Computed values

Within r2SCAN, ScNbMoGa in P4mm, tetragonal (+1% biaxial strain in the (110) plane, other dimensions held) is found to have a density of states within about 0.2 eV of the Fermi level of 0.645 states/eV per atom, a mean Fermi velocity of 3.390 10⁵ m/s, an energy relative to the unstrained cell of 2.990 meV/atom and a mean in-plane stress, positive in tension of 2.665 GPa.
Zr<sub>2</sub>TiNi in P4/mmm, tetragonal was studied in PBEsol, where its bulk modulus equals 125 GPa.
Within r2SCAN, PdCu<sub>4</sub> in I4/m, tetragonal (+1.5% uniaxial strain along [001]) (remark: without LO-TO splitting) is found to have a highest zone-center phonon frequency of 226 cm-1.
Zn<sub>4</sub>S<sub>2</sub>SeTe in I-4, tetragonal was studied in rSCAN, where its hole mass (harmonic mean over directions) equals 0.384 m_e.
MgHgS<sub>2</sub> in Pmc2<sub>1</sub>, orthorhombic was studied in AM05, where its mean electron effective mass equals 0.17 m_e.
NiRhF<sub>6</sub> in R-3, rhombohedral (+2.4% biaxial strain in the (0001) plane, other dimensions held) was studied in PBEsol, where its lowest optical phonon at the zone centre (negative if imaginary) equals 121.0 cm⁻¹.
YNi<sub>4</sub>In in F-43m, cubic was studied in PET-OMat-S (machine-learned potential), where its formation energy equals -0.39 eV/atom.
spinel zinc gallium oxide in Fd-3m, cubic (+1.5% uniaxial strain along [110]) was studied in B1WC, where its computed band gap equals 4.01 eV.
Within LDA, Ga<sub>3</sub>AlN<sub>2</sub>Sb<sub>2</sub> in Cmm2, orthorhombic (remark: without LO-TO splitting) is found to have a highest zone-center phonon frequency of 668 cm-1.
Within revM11, Al<sub>2</sub>BPAs<sub>2</sub> in P3m1, trigonal (at 6 GPa) is found to have a computed smallest direct gap of 5.756 eV.
BAl<sub>3</sub>P<sub>3</sub>Sb in Amm2, orthorhombic was studied in vdW-DF-cx, where its volume equals 20.1 Å³/atom.
Within PBEsol, RuAl<sub>7</sub> in P4/mmm, tetragonal (remark: without LO-TO splitting) is found to have a highest zone-center phonon frequency of 357 cm-1.
Within PBEsol, Zr<sub>4</sub>NiPd in I422, tetragonal is found to have an elastic constant C33 of 189.6 GPa, an elastic constant C44 of 22.65 GPa, a Poisson's ratio (Hill average) of 0.422, a longitudinal speed of sound in a polycrystal of 4.543 km/s, a transverse speed of sound in a polycrystal of 1.673 km/s and an elastic Debye temperature of 213.2 K.
Within GAM, In<sub>3</sub>Al<sub>2</sub>P<sub>2</sub>Bi<sub>3</sub> in R3m, rhombohedral (on the lattice of In3Al2P2Sb3) is found to have a density of states within about 0.2 eV of the Fermi level of 0.129 states/eV per atom.
Within vdW-DF-cx, LaIrH<sub>6</sub> in R-3m, rhombohedral (+2.4% biaxial strain in the (11-20) plane) is found to have an energy relative to the unstrained cell of 4.997 meV/atom and a mean in-plane stress, positive in tension of 3.534 GPa.
ZrNb<sub>2</sub>W in P4/mmm, tetragonal was studied in PET-OMat-S (machine-learned potential), where its bulk modulus equals 141 GPa.